Calculations on Zn2MgLaSi2 [P-3m1] with DFT (r2SCAN) yield a worst-axis ρ0λ of 31.6 ×10⁻¹⁶ Ω m². With r2SCAN+rVV10, we obtain for BiIn4Te2 [C2/m] a mean atomic volume of 32.6 Å^3/atom. With DFT (r2SCAN), we obtain for Ni2ScLaP2 [P-3m1] an ε″ (interband, 0.5 eV) of 26, an ε″ (interband, 0.75 eV) of 19, an ε″ (interband, 1 eV) of 23, an ε″ (interband, 1.25 eV) of 19, an ε″ (interband, 1.5 eV) of 18 and an ε″ (interband, 2 eV) of 13. Calculations on In2PdLi [Fm-3m] with DFT (r2SCAN) yield a CIE 1976 lightness of 81, an a* of 0.00, a yellowness (b*) of -8 and a C*ab of 8. Calculations on Ti3Ni12Al [P4/mmm] with DFT (r2SCAN) yield a magnetization M of 0.02 μ_B/atom. With DFT (r2SCAN), we obtain for BiNdCa2O6 [R3] an electron effective mass m* of 0.81 mₑ. Calculations on HgNa4I4 [I4/m] with r2SCAN+rVV10 yield a mean atomic volume of 35.9 Å^3/atom. With DFT (r2SCAN), we obtain for Mo4W5Nb [P4/mmm] a second-order elastic constant C11 of 504 GPa, a second-order elastic constant C12 of 178 GPa, a second-order elastic constant C13 of 178 GPa, a second-order elastic constant C33 of 495 GPa, a second-order elastic constant C44 of 116 GPa and a second-order elastic constant C66 of 118 GPa. With hybrid DFT (HSE06), we obtain for ZrNp2Rb3S6 [C2/m] a calculated energy gap of 0.16 eV. Calculations on Nb10Ge7 [P-3m1] with DFT (r2SCAN) yield a mean atomic volume of 16.7 Å^3/atom. Calculations on La2Ni9Al16 [Immm] with DFT (r2SCAN) yield a mean atomic volume of 14.9 Å^3/atom. With DFT (r2SCAN), we obtain for GaCuNiMg [F-43m] a mean atomic volume of 13.1 Å^3/atom.